Simulation summary

NbK3O8 (I-42m)
functional: MACE-MPA-0 (machine-learned potential)
atomic volume: 16.3 Å³/atom

VTaSnS6 (P-31m)
functional: PBEsol+DMFT
remark: not the ground state
maximum long-time d-shell magnetic moment in the paramagnetic phase: 0.847 μB
maximum short-time (τ = 0) d-shell moment: 1.905 μB
quasi-particle mass in units of the bare band mass: 1.653

Ti2WTa3C6 (P-3m1), +0.5% strain applied along the [11-20] axis
functional: HSE06
density of states N(E) averaged over approximately EF ± 0.4 eV: 0.259 states/eV per atom
E_strained − E_unstrained: 0.449 meV/atom
tension-positive uniaxial stress: 2.722 GPa

Al6Ga2Mn (P-62m), -1% strain applied along the [0001] axis
functional: PBEsol+DMFT
maximum long-time d-shell magnetic moment in the paramagnetic phase: 0.288 μB
maximum short-time (τ = 0) d-shell moment: 1.841 μB
quasi-particle mass in units of the bare band mass: 1.133

Hf2Si (I4/mcm)
functional: SCAN
density of states N(E) averaged over approximately EF ± 0.2 eV: 0.390 states/eV per atom

Ge5Si10C (P3m1)
functional: vdW-DF2
density of states N(E) averaged over approximately EF ± 0.4 eV: 0.060 states/eV per atom

SbGaN2 (R-3m)
functional: SevenNet-0 (machine-learned potential)
remark: without LO-TO splitting
highest Γ-point phonon frequency: 579 cm-1

CsAsS3 (Immm)
functional: mBEEF
remark: doubtful: it includes the strain energy of another functional's geometry
ΔHf: -0.66 eV atom⁻¹